Calculated properties

rhombohedral Mo3C2P in R32 by OFR2 -> volume 11.7 Å³ per atom
tetragonal Li2CsCl3 in P-4m2 by PBEsol -> volume 24.6 Å³ per atom
trigonal Al2SrC2 in P-3m1 by LDA -> volume 13.6 Å³ per atom
monoclinic GaNi4Nb in C2/m, biaxial ε_∥ = +2%, (010) plane by HSE06 (remark: doubtful: it relaxed to a cell whose proportions differ from the given one's by over 8%) -> calculated band gap 0.00 eV